Computed values

Formula & Functional & Acceptor level [eV] \\
\hline
as-grown cubic GaN with 10^15 cm⁻³ Mg doping (growth conditions: 800 °C, anion share 1) & HSE (33% exact exchange) & 0.351 \\